formula; case; functional; remark; lg(k/s⁻¹) for the reaction starting from the adsorbed state, 250 °C
amorphous Si3N4 with 4.3×10¹⁴ cm⁻² NH2 and 4.3×10¹⁴ cm⁻² NH; "reaction RuO4 → RuO4* (in which the surface's Si-N bond parts) at a full inhibitor layer of butylamine (bound by BuNH2 → C4H11N*; 1.7 per nm²), less one molecule per cell,, A = 1.16 nm², P = 10 Pa"; transition-state theory on optB88-vdW//r2SCAN+rVV10; "not checked against measurements; a lower path may exist; from a constrained structure, not a true saddle; its edge-sharing tetrahedra may be unusually reactive; one patch of a glass that a learned potential made; the adsorbed precursor is ionized, so this holds only at about one per cell; the slab has a lower form; with estimated vibrations"; -13.0
non-crystalline SiO2 with 4.1 surface OH groups per square nanometer; "reaction O-H* + HfCp(NMe2)3 → O-Hf(C5H5)(NMe2)2* + HNMe2 (HfCp(NMe2)3 = (cyclopentadienyl)tris(dimethylamido)hafnium) at a full inhibitor layer of butylphosphonic acid (bound by BuPO3H2 + OH* → PC4H10O3* + H2O; 3.4 per nm²), A = 1.45 nm², P = 10 Pa"; transition-state theory on ωB97M-V//r2SCAN+rVV10; "not checked against measurements; from a constrained structure, not a true saddle; one patch of a glass that a learned potential made; the slab has a lower form; the true top may be higher; with estimated vibrations"; -8.5
non-crystalline HfO2 with 6.7 surface OH groups per square nanometer; reaction O-H* + MoO2Br2 → O-MoOBr2(OH)*, A = 1.19 nm², P = 10 Pa; transition-state theory on optB88-vdW//r2SCAN+rVV10; "r2SCAN+rVV10 missed its lab check on sticking probabilities; one patch of a glass that a learned potential made"; 9.6
non-crystalline Al2O3 with 7.2 surface OH groups per square nanometer; "reaction iPrOH → OiPr* + H* (by O-H scission; iPrOH = isopropanol), A = 1.11 nm², P = 10 Pa"; transition-state theory on optB88-vdW//r2SCAN+rVV10; "r2SCAN+rVV10 missed its lab check on sticking probabilities; one patch of a glass that a learned potential made; the slab has a lower form; with estimated vibrations"; 7.7
bare (100) face of TiN; "reaction [C5H7O2]* + Ru(C6H6)(chd) → [C5H7O2]Ru(C6H6)* + chd (Ru(C6H6)(chd) = (benzene)(1,3-cyclohexadiene)ruthenium) at a full inhibitor layer of acetylacetone (enol) (bound by Hacac → C5H7O2* + ½ H2; 3.4 per nm²), less one molecule per cell,, A = 1.78 nm², P = 10 Pa"; transition-state theory on rev-vdW-DF2//r2SCAN+rVV10; "not checked against measurements; a higher saddle may lie on the way; from a constrained structure, not a true saddle; its electronic state is in doubt; with estimated vibrations"; -17.6
Mo (110), bare; "reaction Hf(NMe2)4 → C8H23HfN4* + H* (by C-H scission; Hf(NMe2)4 = tetrakis(dimethylamido)hafnium) at a full inhibitor layer of aniline (bound by aniline → C6H6N* + ½ H2; 2.6 per nm²), A = 1.54 nm², P = 10 Pa"; transition-state theory on optB88-vdW//r2SCAN+rVV10; "not checked against measurements; with estimated vibrations"; -5.1
Ru (0001), bare; "reaction HfCpCl3 → Hf(C5H5)Cl2* + Cl* (HfCpCl3 = trichloro(cyclopentadienyl)hafnium) at a full inhibitor layer of bis(dimethylamino)dimethylsilane (bound by SiMe2(NMe2)2 → SiC6H17N2* + ½ H2; 1.9 per nm²), A = 1.57 nm², P = 10 Pa"; transition-state theory on rev-vdW-DF2//r2SCAN+rVV10; "not checked against measurements; from a constrained structure, not a true saddle; the inhibitors move aside, over an unknown barrier; the top may be a constrained point on the way into the layer; with estimated vibrations"; 0.8
hydroxylated m-ZrO2(-111) with 4.5 × 10¹⁴ bridging OH/cm²; "reaction C3H9Si* + H2O → C3H10OSi + H* at a full inhibitor layer of (dimethylamino)trimethylsilane (bound by SiMe3(NMe2) + H* → SiC3H9* + C2H7N; 3.0 per nm²), A = 1.33 nm², P = 10 Pa"; transition-state theory on ωB97M-V//r2SCAN+rVV10; "r2SCAN+rVV10 missed its lab check on layers' densities and losses; a lower path may exist; with estimated vibrations"; -0.7